DFT results

formula & symmetry & case & observed & theory & remark & result \\
\hline
Zr5Ge3O & #193 & neutral point defect Va_Zr (8-fold site), 36-atom supercell & - & hybrid DFT (HSE06) & - & density of states within about 0.4 eV of the Fermi level 0.386 states/eV per atom \\
Ni2InSnBi2 & P42/mcm & - & - & DFT (LDA) & - & density of states within about 0.4 eV of the Fermi level 0.520 states/eV per atom \\
Y4BiAsTe2 & #10 & neutral point defect Va_Bi, 32-atom supercell & - & DFT (PBEsol) & - & density of states within about 0.4 eV of the Fermi level 0.448 states/eV per atom \\
L12 FePd3 & #221 & vanadium substituting for Fe, on 1 of 8 sublattice sites & - & r²SCAN+rVV10 & - & density of states within about 0.4 eV of the Fermi level 0.710 states/eV per atom; spin polarisation near the Fermi level -27.63 %; largest spin moment on one atom 3.629 μB \\
Ni5Si3 & #193 & point defect Al_Ni (8-fold site), on 1 of 20 sublattice sites & - & DFT (PBEsol) & - & density of states within about 0.4 eV of the Fermi level 0.352 states/eV per atom \\
SrCa2Au & #123 & neutral point defect Va_Ca, 32-atom supercell & - & DFT (PBEsol) & - & density of states within about 0.4 eV of the Fermi level 0.893 states/eV per atom \\
Zr3Cr8Al & #156 & neutral point defect Al_Cr (site 1 of 4), 36-atom supercell & - & DFT (r2SCAN) & - & density of states within about 0.4 eV of the Fermi level 0.967 states/eV per atom \\
Pd3Ni & #139 & point defect Mn_Ni, on 1 of 8 sublattice sites & - & DFT (PBEsol) & - & density of states within about 0.4 eV of the Fermi level 1.489 states/eV per atom; spin polarisation near the Fermi level -33.50 %; net spin moment of the cell 15.76 μB; largest spin moment on one atom 3.785 μB \\
WPd2 & #71 & - & - & rVV10 & - & density of states within about 0.4 eV of the Fermi level 0.561 states/eV per atom \\
Au3AgSn3 & #148 & point defect Zn_Ag, on 1 of 4 sublattice sites & - & DFT (r2SCAN) & - & density of states within about 0.4 eV of the Fermi level 0.348 states/eV per atom \\
ordered Sn0.6Ge0.1Si0.3 & #160 & neutral point defect Va_Si (next to 3 Si and 1 Sn), 30-atom supercell & - & DFT (r2SCAN) & - & density of states within about 0.4 eV of the Fermi level 0.236 states/eV per atom \\
Fe4CoPd2Ni & #123 & neutral point defect Va_Ni, 32-atom supercell & - & DFT (PBEsol) & - & density of states within about 0.4 eV of the Fermi level 0.994 states/eV per atom; spin polarisation near the Fermi level -45.45 %; net spin moment of the cell 54.35 μB; largest spin moment on one atom 2.809 μB \\
TiW7 & #115 & point defect Zr_Ti, on 1 of 4 sublattice sites & - & HSE12s & - & density of states within about 0.4 eV of the Fermi level 0.534 states/eV per atom \\
HfTiCo2Cu2Al2 & P-4m2 & neutral Al vacancy (8-fold site), 32-atom cell & - & optPBE-vdW & - & density of states within about 0.4 eV of the Fermi level 0.740 states/eV per atom \\
WRu4Al3 & #139 & point defect Cd_Al (site 1 of 2), on 1 of 12 sublattice sites & - & r²SCAN+SOC & - & density of states within about 0.4 eV of the Fermi level 0.401 states/eV per atom \\
ordered Hf0.625Zr0.375C & #156 & - & - & HSEsol & - & density of states within about 0.4 eV of the Fermi level 0.154 states/eV per atom \\
HfTa2C2 & #71 & neutral point defect Va_Ta, 35-atom supercell & - & DFT (PBEsol) & - & density of states within about 0.4 eV of the Fermi level 0.351 states/eV per atom \\
Y3CuO & #63 & (100) surface plane, film 3.6 angstroms in thickness & - & DFT (r2SCAN) & - & density of states within about 0.4 eV of the Fermi level 0.749 states/eV per atom \\
Y5Al3C4 & P4/mbm & - & - & BEEF-vdW & - & density of states within about 0.4 eV of the Fermi level 0.332 states/eV per atom \\
MgAu5As & #123 & neutral point defect Va_As, 28-atom supercell & - & DFT (r2SCAN) & doubtful & density of states within about 0.4 eV of the Fermi level 0.309 states/eV per atom \\
ScHfMo4 & #216 & point defect Nb_Mo, on 1 of 16 sublattice sites & - & rev-vdW-DF2 & - & density of states within about 0.4 eV of the Fermi level 0.887 states/eV per atom \\
TiMo3S5Se3 & #8 & neutral point defect Va_S (site 4 of 5), 24-atom supercell & - & HSE06+D3(BJ) & - & density of states within about 0.4 eV of the Fermi level 0.168 states/eV per atom \\
WAl5 & P6322 & Sb substituting for W, 1 in 8 & - & DFT (PBEsol) & - & density of states within about 0.4 eV of the Fermi level 0.320 states/eV per atom \\
La8Ir5Ni & #82 & - & - & optB88-vdW & - & density of states within about 0.4 eV of the Fermi level 0.529 states/eV per atom \\
Ba4CaAl5Sn & #187 & point defect Pb_Sn, on 1 of 4 sublattice sites & - & hybrid DFT (HSE06) & doubtful & density of states within about 0.4 eV of the Fermi level 0.245 states/eV per atom \\
InAl5N5As & #156 & neutral point defect Va_Al (site 4 of 5), 36-atom supercell & - & DFT (r2SCAN) & - & density of states within about 0.4 eV of the Fermi level 0.072 states/eV per atom \\
Sr7CaRu4Ga4 & R3m & - & - & r²SCAN+D3(BJ)-ATM & - & density of states within about 0.4 eV of the Fermi level 0.649 states/eV per atom \\
Hf4NbC5 & #12 & neutral point defect Va_Hf (site 1 of 2), 30-atom supercell & - & DFT (r2SCAN) & - & density of states within about 0.4 eV of the Fermi level 0.317 states/eV per atom \\
Mn3Si & Fm-3m & - & ordered moment 0.2 μB (Heusler type, for Mn, Mn II site, approximate) & SOGGA & doubtful & density of states within about 0.4 eV of the Fermi level 0.945 states/eV per atom; spin polarisation near the Fermi level 67.51 %; largest spin moment on one atom 2.287 μB \\
PtAu2Zn & #99 & point defect Al_Zn, 25% Al substitution & - & DFT (LDA) & - & density of states within about 0.4 eV of the Fermi level 0.301 states/eV per atom \\
HfTi4C2N3 & #107 & point defect Nb_Hf, on 1 of 5 sublattice sites & - & rev-vdW-DF2 & - & density of states within about 0.4 eV of the Fermi level 0.341 states/eV per atom \\
Ta7Ir6 & #166 & point defect Zr_Ta (15-fold site), on 1 of 28 sublattice sites & - & hybrid DFT (HSE06) & - & density of states within about 0.4 eV of the Fermi level 0.651 states/eV per atom \\